DFT results

Compound & Symmetry & Case & Method & Remark & Result \\
\hline
YIn2SnSe4 & P2/m & - & WC & - & density of states within about 0.4 eV of the Fermi level 0.331 states/eV per atom \\
IrNiO4 & I41md, tetragonal & - & r²SCAN & doubtful & shear modulus (Hill average) 93.92 GPa; Young's modulus (Hill average) 247.5 GPa; elastic constant C11 453.3 GPa; elastic constant C12 49.59 GPa; elastic constant C13 151.1 GPa; elastic constant C33 434.2 GPa \\
Co2Cu4AgAl & Pmm2 & - & GGA-PBEsol & doubtful & spin polarisation near the Fermi level -45.40 % \\
MnFe2Co9 & P4/mmm, tetragonal & - & GGA-PBEsol & - & bulk modulus 231 GPa \\
ScHfIr2(100) surface & I4/mmm, tetragonal & 8.8 Å thin film & BEEF-vdW & - & work function 4.36 eV \\
Zr2Si(10-10) surface & P-62m, hexagonal & 19.0 Å thin film & rMS-RPBEl & doubtful: it includes the strain energy of another functional's geometry & surface energy 1.94 J/m² \\
SnSTe & P21/c, monoclinic & - & r2SCAN+D3(BJ) & - & volume 33.4 Å³ per atom \\
HfPt2Cu & - & (100) thin film, ~8 Å thick ({110} of the parent tetragonal lattice), outermost Cu replaced by Li & MS-B86bl & - & density of states within about 0.2 eV of the Fermi level 0.736 states/eV per atom \\